DFT results

Within LAK, AgPt₂Hf (space group I4/mmm) is found to have a volume of 17 Å3/atom. CdZnHg2STe3 (space group Amm2) was studied in PET-OMat-S (machine-learned potential), where its volume equals 32 Å3/atom. Within optB88-vdW, Al₂In₃Zr₃ (space group P6̄2m) (in the unit cell of Ti₃In₃Al₂) is found to have a DOS within ~0.2 eV of E_F of 0.589 states/eV per atom. ordered Mg₀.₅Cd₀.₅Se (space group Cm) was studied in SOGGA, where its frequency of the highest optical mode at Γ in the computed cell equals 292.2 cm-1 and its mixing enthalpy with respect to F4̄3m CdSe and F4̄3m MgSe equals 1.608 meV atom⁻¹. Cd₃SbCl₃ (space group Pm) was studied in GGA-PBEsol, where its electron effective mass m* equals 0.17 m0. RhY₂Mg (space group P4/mmm) was studied in GGA-PBEsol, where its volume equals 23 Å3/atom. Within HSE, YZnPO (space group R-3m) (+6.75% shear strain between [1-100] and [11-20]) (remark: without LO-TO splitting) is found to have a highest optical phonon frequency at Γ of 477 cm-1. Within evGW0@PBEsol, TiCdSeO₆ (space group P312) (in the unit cell of CdTiTeO₆) is found to have a theoretical minimum vertical band gap of 3.514 eV. TiMoSiGe₃ (space group C2) (-0.75% biaxial strain parallel to (010)) was studied in HSE, where its DOS within ~0.2 eV of E_F equals 0.223 states/eV per atom, its E(ε) − E(0) equals 1.779 meV atom⁻¹ and its average in-plane stress (tensile positive) equals -2.916 GPa. AlAs (space group Pa-3) was studied in HSE, where its theoretical band-gap energy equals 1.0 eV. In the lab, AlAs (zincblende, F-43m) shows a band gap of 2.15 eV (300 K, indirect, excitonic gap, photoluminescence). Within r2SCAN+D3(BJ), titanite-type CaGe2O5 (space group C2/c) (-3% uniaxial strain along [010]) is found to have an ε_s of 11. Experiment gives unstrained CaGe2O5 (phase not stated) a static permittivity of 10.9 (ceramic, at 10 GHz). InTi₂N (space group R3̄m) was studied in rVV10, where its E_form equals -1.0 eV per atom.